Calculated properties

Formula & Symmetry & Functional & Number of 5p electrons per barium atom in filled states & Band center ε_5p − E_VBM of occupied Ba states [eV] & Number of 3d electrons per copper atom in filled states & Band center ε_3d − E_VBM of occupied Cu states [eV] & Number of 3d electrons per vanadium atom in filled states & Band center ε_3d − E_VBM of occupied V states [eV] \\
\hline
monoclinic Ba2CaCuV2F14 & C2/c & r²SCAN+U & 6.0 & -11.58 & 9.1 & -2.40 & 2.9 & -2.41 \\